1. bare W(110) slab, tetrakis(tert-butoxo)hafnium adsorbed on a full inhibitor layer of butanethiol (bound by BuSH → C4H9S* + ½ H2; 6.1 per nm²), surface cell area 1.48 nm²: r2SCAN+rVV10 shortest distance from the molecule's H to an inhibitor's H 2.30 Å, height of the precursor's Hf above the undisturbed layer's top heavy atom 4.4 Å, net Bader charge of the adsorbed molecule 0.01 e